DFT results

Formula  Case  Functional  Remark  Stable charge with the Fermi level at the VBM of amorphous InGaZnO4 [e]  Stable charge with the Fermi level at the CBM of amorphous InGaZnO4 [e]
N on O's site near the interface of amorphous SiO2 on amorphous InGaZnO4 (model 2)  1.8 Å into the amorphous SiO2 from interface 1  HSE06 hybrid DFT  one site in one model; shallow levels aren't counted  2  -1